r²SCAN on r²SCAN+rVV10 geometries gives a free-standing (001) film of 6 cation layers cut from polar orthorhombic (Pca21) ZrO2 (polar axis c, with 1 H2O taken up on each face per 27 Å² cell, faces named by its polarization as cut) (remark: not checked against measurements) an energy of the crystal that it was cut from relative to the bulk monoclinic (P21/c) phase of 50.0 meV per cation.
r²SCAN+rVV10 predicts that the reaction O-H* + O-Hf(NMe2)3* → (O)2Hf(NMe2)2* + HNMe2 (later ligand exchange; following O-H* + Hf(NMe2)4 → O-Hf(NMe2)3* + HNMe2; the grafted Hf is bonded to two O and one OH of the surface) on hydroxylated m-HfO2(001) with 7.6 bridging OH groups per nm² (1.06 nm² cell) has a H-N distance at the transition state (a bond that the reaction forms) of 1.51 Å, a O-H distance at the transition state (a bond that the reaction breaks) of 1.10 Å, a Hf-N distance at the transition state (a bond that the reaction breaks, shorter of two) of 2.18 Å, a Hf-N distance at the transition state (a bond that the reaction breaks, longer of two) of 4.87 Å and a lower bound on the transition state's imaginary frequency of 576 cm-1.
PBE0-D3(BJ)//ωB97X-D3(BJ) gives the gas-phase dissociative ionization e⁻ + WCp2 → WCp⁺ + Cp + 2 e⁻ (remark: not checked against measurements; a ground state's spin is unsure) a thermochemical threshold energy at 0 K of 12.06 eV.
r²SCAN+rVV10 predicts that the reaction OH* + EtSH → SEt* + H2O (surface group's replacement) on hydroxylated (111) surface of MgO with 13.1 bridging OH nm⁻² (0.91 nm² cell) (remark: the product isn't quite the equation's) has a zero-point correction to the reaction energy (from the separated reactants to the separated products) of -0.02 eV.
r²SCAN+rVV10 on rescaled rev-vdW-DF2 geometries predicts that Ga in place of one Nb atom 1.2 Å below the Si-terminated NbSi2(10-12) surface (remark: the same calculation in rev-vdW-DF2 missed its lab check on pure metals) has a substitution energy (Ga taken from gaseous GaH3 minus 3/2 H2, Nb returned to solid Nb) of 0.52 eV and a segregation energy (from the like site 4.1 Å deep, negative if this site is favored) of -2.11 eV.
B2GP-PLYP-D3(BJ)//ωB97X-D3(BJ) predicts that the gas-phase dissociative electron attachment e⁻ + SiH3(NHtBu) → SiH2(NHtBu)⁻ + H (remark: not checked against measurements) has a thermochemical threshold energy at 0 K of 2.76 eV.
r²SCAN+rVV10 predicts that the hydroxylated β-Ga2O3(010) surface (initially 5.8 terminal OH nm⁻² and 5.8 bridging OH nm⁻²) at an adsorbed HF coverage of 4.4 nm⁻² (1.37 nm² cell) has a mean Bader charge before the modification (surface O bonded to 1 H of the added atoms) of -1.26 e and a mean Bader charge after the modification (surface O bonded to 1 H of the added atoms) of -1.23 e.
PBEsol on rescaled r²SCAN geometries (VASP) gives selenium replacing gold at the intrinsic stacking fault on the (111) plane in Au in Fm-3m, no. 225 (remark: not checked against measurements) a segregation energy (on the site nearest the fault plane, negative if bound) of -0.089 eV.
LAK on r²SCAN geometries predicts that a Zn atom (bonded to 4 O; 2.39 Å from the defect) at interstitial H (charge -1; as a hydroxyl; nearest metals Ga at 2.3 Å, Zn at 2.4 Å, Ga at 2.5 Å, Ga at 2.6 Å and Ga at 2.7 Å) in amorphous ternary oxide containing gallium and zinc in a mole ratio of 5 to 1 (remark: such values missed their lab check; a learned potential made the glass; metals trap two of the electrons, and in HSE06 such forms are almost never as stable as charge +1; includes a lasting rearrangement of the glass) has a quadrupole coupling C_Q of ⁶⁷Zn of 22.1 MHz.
r²SCAN-D4/SMD//B3LYP-D4 predicts that aqueous-phase Si–N bond cleavage by H2O in the silicon nitride model cluster Si(OH)3-N(SiH3)2 (3 further explicit waters, in pure water, an alternative to the lowest path found, direct path with no adduct) (remark: this method missed its lab check; ωB97M-V's Si-N barriers are far below those from measured etch rates) has a Gibbs energy barrier at 25 °C (largest rise from the reactants or any minimum reached first) of 101.3 kJ/mol.
optB88-vdW//rev-vdW-DF2 gives the reaction Si2H6* → 2 SiH3* on Si-terminated TiSi(210) (axes b < c < a) (remark: the same calculation in rev-vdW-DF2 missed its lab check; an adsorbate has partly split) an activation barrier from the adsorbed reactant of 0.51 eV.
transition-state theory on HSE06-D3(BJ)//r²SCAN+rVV10 with a ωB97M-V cluster correction gives the reaction Br* + H* → HBr(g) (recombinative desorption) at the two atoms of the upper terrace's last dimer (Ge-Br and Ge-H) on otherwise hydrogen-covered silicon (001)-(2×1) surface with SB steps in the rebonded configuration (4.73 nm² cell) (remark: r2SCAN+rVV10 missed its lab check on barriers; a lower path may exist; the products lie above the transition state; the saddle may be that of another motion) a log10 of the rate constant of crossing the barrier in s⁻¹ (400 °C) of -1.1, a log10 of the rate constant of crossing the barrier in s⁻¹ (600 °C) of 2.5, a log10 of the rate constant of crossing the barrier in s⁻¹ (800 °C) of 4.7 and a log10 of the rate constant of crossing the barrier in s⁻¹ (1000 °C) of 6.3.
HSE06 on r²SCAN+rVV10 geometries predicts that w-AlN:Sc with Sc at 33.3% of cation sites ((0001) film at +1% biaxial strain, one quasi-random Al32Sc16N48 cell) (remark: this method missed its lab check) has a theoretical band gap (counting any defect levels) of 4.32 eV.
transition-state theory on ωB97M-V//r²SCAN+rVV10 predicts that the reaction RuCpEt(CO)2 → Ru(C5H5)Et(CO)* + CO (RuCpEt(CO)2 = dicarbonyl(cyclopentadienyl)(ethyl)ruthenium) at a full inhibitor layer of (dimethylamino)trimethylsilane (bound by SiMe3(NMe2) + H* → SiC3H9* + C2H7N; 2.8 per nm²), less one molecule per cell, on a-SiO2 (4.1 OH/nm²) (1.45 nm² cell, gas at 10 Pa) (remark: not checked against measurements; one patch of a glass that a learned potential made; the slab has a lower form; with estimated vibrations) has a log10 of the net rate per site in s⁻¹, ignoring competing reactions (150 °C) of -17.8, a log10 of the net rate per site in s⁻¹, ignoring competing reactions (250 °C) of -14.6 and a log10 of the net rate per site in s⁻¹, ignoring competing reactions (350 °C) of -12.4.
optB88-vdW//rev-vdW-DF2 gives the reaction Mo((CH3)3CN)2Cl2* → Mo(CH3C(CH2)(CH3)N)((CH3)3CN)Cl2* + H* on Mo(110) precovered with 6.8 N per nm² (1.75 nm² cell) (remark: the same calculation in rev-vdW-DF2 missed its lab check on clean surfaces' barriers; the surface itself rearranges; the layer rearranges into a higher form than its reference, and a lower one may exist; the clean surface's cell may differ in width) an energy of the transition state less that on the clean surface, both relative to the gas of 2.45 eV.
CCSD(T)//PBE0-D3(BJ) gives the gas-phase reaction GaCl2(NHMe) → GaHCl2 + HN=CH2 (remark: not checked against measurements) a reaction enthalpy at 298 K of 142.6 kJ/mol.
r2SCAN predicts that the vacancy–hydrogen complex (V_{Si}–H_{i}) in 4H-SiC in P63mc, no. 186 (4H polytype, charge -3, Cs symmetry, local vibrational mode: the highest of 3 found about its light atoms, mainly a stretch of C-H) (remark: further local modes may be missing) has an anharmonic fundamental wavenumber (along this mode alone) of 2777 cm-1, an anharmonic first-overtone wavenumber of 5390 cm-1, an anharmonic fundamental wavenumber (with D in place of H) of 2068 cm-1, an anharmonic H/D wavenumber ratio of 1.343 and an anharmonic change of the wavenumber (from the harmonic one) of -5.3 %.
ωB97M-V/SMD//B3LYP-D4 with 12 explicit outer waters gives [WO(C4H4O6)(OH)2(H2O)](aq) (octahedral, singlet, ligand bound by 1 alcohol O and 1 carboxyl O, protonated at alcohol O and carboxyl O; ligand, in any protonation state: L-tartrate) a total intrinsic atomic orbital charge on the outer waters of 0.26 e.
ωB97M-V//ωB97X-D3(BJ) gives anion dissociation (SnH2(CO)⁻ → SnH(CO) + H⁻, gas phase) (remark: not checked against measurements) a dissociation energy at 0 K of 2.54 eV.
PBE0-D3(BJ) predicts that the gas-phase reaction PMe2(OiPr) → PMe2 + OiPr has a P-O distance to the leaving ligand in the reactant of 1.653 Å, a total Wiberg-Mayer bond order to the leaving ligand of 0.82, a relaxed force constant of the bond that breaks of 398 N/m, a Bader charge on the leaving ligand in the reactant of -0.77 e and an electronic dissociation energy to unrelaxed fragments of 359 kJ/mol.
harmonic transition-state theory on r²SCAN+rVV10//rev-vdW-DF2 gives the reaction Rh(EtCp)(chd)* + O* → Rh(cyclo[CH2CHCHCHCHCH])(EtCp)* + OH* on Rh(211) (chd: 1,3-cyclohexadiene) (remark: the same calculation in rev-vdW-DF2 missed its lab check on barriers; a bond is so stretched that an adsorbate may be little more than its pieces; the barrier may be too low, as DFT didn't follow the whole path; a much lower path may exist; the slab's lower magnetic state isn't used) a log10 of the backward rate constant in s⁻¹ (300 °C, per site at unit coverages) of -20.4.
ωB97X-D3(BJ) predicts that gaseous SiPh(OMe) (name: methoxo(phenyl)silicon) has a Hirshfeld charge on the Si atom of 0.23 e, a Hirshfeld charge on the phenyl ligand of -0.10 e and a Hirshfeld charge on the methoxo ligand of -0.13 e.
a mean-field microkinetic model on optB88-vdW//rev-vdW-DF2 (worse than guessing on published processes) gives thermal ALD of CoSi on Co/Si-terminated CoSi(100) from Co(CH2CHCH2)(CO)3, then Si2Cl6, then H2 (doses: 10 Pa for 2 s then 100 Pa for 10 s then 100 Pa for 10 s, with 5 s purges) (remark: this model missed its lab check; growth from the precursor alone may be false; the model has no sink for the precursor's carbon, so any that stays limits growth; self-limited growth, off the film's composition) a net Co growth per cycle (200 °C) of 5.3 atoms/nm² and a net Si growth per cycle (200 °C) of 0.52 atoms/nm².
r2SCAN predicts that the MnP-type NiSi(010) / 4 atomic planes of hcp Ru(0001) / MnP-type NiSi(010) junction (listed from the bottom up, matched at 3:13:3 surface cells, strained by up to 2.8%, each crystal's close-packed rows turned from the last one's by 3° then 3°) (remark: an idealized interface; a lower structure may exist) has a net Bader charge per area of the lower NiSi of 2.2 e/nm², a net Bader charge per area of the Ru of -4.5 e/nm² and a net Bader charge per area of the upper NiSi of 2.2 e/nm².
r²SCAN+rVV10 gives the band of the antisymmetric N-C stretch of CH3 bonded to N (mixed with the skeletal bend at Si bonded to C and three N; 2 modes per cell) at the reacting site after the step N-H* + SiMe2(NMe2)2 → N-SiMe(NMe2)2* + CH4 on (0001) face of beta-Si3N4 carrying 6.0 NH2 sites and 6.0 NH sites per nm² (1.5 nm² cell) (remark: the product may have lower forms) a mean length of the stretching bonds of 1.449 Å, a Cartesian force constant between the bond's two atoms (along the bond) of 20.9 eV/Å² and a share of the named motion in the band of 52 %.
rev-vdW-DF2 gives the reaction Pt(CH3)2(cod)* → Pt(cyclo[CH2CH2CHCHCH2CHCHCH])(CH3)2* + H* on Si-terminated PtSi(011) (axes b < a < c) (cod: 1,5-cyclooctadiene) (remark: this method puts whole depositions too far uphill) a reaction energy (each species adsorbed separately) of -0.44 eV.
transition-state theory on HSE06-D3(BJ)//r²SCAN+rVV10 gives the reaction Ge (adatom) + Si (top layer) → Ge (top layer) + Si (adatom) (an adatom's exchange into the top layer) on clean 2×1 surface of pseudomorphic Si0.75Ge0.25(001) with the Si in-plane lattice parameter (in-plane strain −1.0%) (2.36 nm² cell) (remark: not checked against measurements; a spin crossing wasn't calculated; one random arrangement of the alloy) a log10 of the rate constant of crossing the barrier in s⁻¹ (400 °C) of 2.9, a log10 of the rate constant of crossing the barrier in s⁻¹ (600 °C) of 5.2, a log10 of the rate constant of crossing the barrier in s⁻¹ (800 °C) of 6.7 and a log10 of the rate constant of crossing the barrier in s⁻¹ (1000 °C) of 7.7.
optB88-vdW//rev-vdW-DF2 gives amidinate ligand loss Al(Me-amd)I2* → AlI2* + Me-amd* on mixed Al/Rh-terminated RhAl(110) (Me-amd: N,N'-dimethylacetamidinate) (remark: this method puts whole depositions too far uphill; a bond is so stretched that an adsorbate may be little more than its pieces; a pose with a barely broken bond is lower) a reaction energy (each species adsorbed separately) of 1.10 eV.
HSE06 on r²SCAN geometries gives an O atom (bonded to 2 In and 1 Ga; 3.82 Å from the defect) at an O vacancy holding two H (charge +2; as one H on metal and a hydroxyl; the missing O was bonded to 1 In, 1 Ga and 1 Zn; nearest metals Zn at 1.9 Å, In at 2.1 Å, Ga at 2.7 Å, Zn at 3.4 Å and Zn at 3.4 Å) in a-InGaZnO4 (low density, 5.53 g/cc) (remark: such values missed their lab check; a learned potential made the glass) a quadrupole coupling C_Q of ¹⁷O of 3.93 MHz.
scalar-relativistic r²SCAN predicts that an isolated pair of neutral Cl and As atoms (lowest electronic state found, relative to the separate atoms) (remark: not checked against measurements) has an interaction energy (0.5 Å apart) of 1105.5 eV, an interaction energy (0.6 Å apart) of 604.3 eV, an interaction energy (0.7 Å apart) of 353.8 eV, an interaction energy (0.8 Å apart) of 221.9 eV, an interaction energy (0.9 Å apart) of 145.2 eV and an interaction energy (1 Å apart) of 96.11 eV.
transition-state theory on RPBE//r²SCAN+rVV10 predicts that the etch step (*Si)2(*SiH)Si(OH) + HF(g) → (*Si)2SiF(OH) + *SiH2 (HF breaking the Si-Si dimer bond) on Si(100)-(2×1) slab fully H-capped at the dimers, one H per dimer atom (1.18 nm² cell) (remark: r2SCAN+rVV10 missed its lab check on barriers) has a log10 of the rate of crossing the barrier in s⁻¹ (from the gas at 1 Torr, per free site, 25 °C) of -19.4, a log10 of the rate of crossing the barrier in s⁻¹ (from the gas at 1 Torr, per free site, 250 °C) of -9.8, a log10 of the rate of crossing the barrier in s⁻¹ (from the gas at 1 Torr, per free site, 600 °C) of -4.6 and a log10 of the rate constant of crossing the barrier in s⁻¹ (from the adsorbed state, 25 °C) of -11.9.
ωB97X-D3(BJ) predicts that the protonolysis reaction MoF6(g) + HI(g) → MoF5I(g) + HF(g) has a Mo-I distance (new bond in the first product) of 2.58 Å, a Mo-I Mayer bond order (new bond in the first product) of 1.40, a Hirshfeld charge on the Mo in the first product of 1.00 e, a H-F distance (new bond in the second product) of 0.93 Å and a H-F Mayer bond order (new bond in the second product) of 0.97.